Crystal; Space group; Case; Functional; Electrical resistivity at 300 K [uOhm cm]
TiAl3-type Pd3In; No. 139; -; DFT-r2SCAN; 4.4
SrIrGa3; I4mm; -; DFT-r2SCAN; 25.9
Hf-Mo-Pd compound Hf4MoPd; No. 123; lattice parameters set to Ti4MoPd values; DFT-PBEsol; 23.7
Mg2LaPt2; I4/mmm; -; DFT-r2SCAN; 13.6